First-principles data

We ran r²SCAN on Pb2MgSe3 (Immm) and found that its volume is 26.6 Å³/atom.